Simulation summary

Formula & Case & Functional & Remark & Result \\
\hline
unsupported 6-cation-layer (100) slab cleaved from ferroelectric o-Hf$_{0.5}$Zr$_{0.5}$O$_2$ (Pca21) & P$_s$ along c, interleaved Hf and Zr atomic layers, nothing adsorbed & r²SCAN+rVV10 & not checked against measurements; it may have no barrier to the lower form; only metastable & surface energy σ (mean of both faces) 1.9 J/m2; excess energy over the monoclinic bulk crystal (space group P21/c) 535.8 meV per cation; ΔE above the lowest-energy configuration found for the same film 12 meV per cation; vacuum level on the side the polarization points toward minus that on the opposite side -0.20 eV \\
freestanding ZrO$_2$ membrane with (011) faces and 7 cation layers, derived from the centrosymmetric Pbcn polymorph & clean slab, indexed to a 5.0 × 5.6 × 5.2 Å bulk cell & r²SCAN+rVV10 & not checked against measurements; the Pbcn crystal isn't quite a minimum; it may have no barrier to the lower form; only metastable & surface energy σ (mean of both faces) 1.9 J/m2; ΔE above the lowest-energy configuration found for the same film 28 meV per cation \\